First-principles data

formula, symmetry, method, remark, computed band-gap energy [eV]
ZnBeGe2N4, Pc, DD-r²SCANH with spin-orbit coupling, -, 4.54
Na4OCl2, I4/mmm, hybrid DFT (HSE06), -, 3.59
LiScGe, P4/nmm, DFT (r2SCAN), -, 0.00
Ca4AsBr5, C2/m, hybrid DFT (HSE06), -, 2.72
CsY2CuSe4, Cmcm, DFT (r2SCAN), -, 1.16
Tm5RuIn4, P4/mmm, DFT (r2SCAN), 4f levels left out, 0.00
Mg2Pd5, C2/c, DFT (r2SCAN), -, 0.00
Ba4GdCu3O9, Pm-3n, hybrid DFT (HSE06), -, 0.00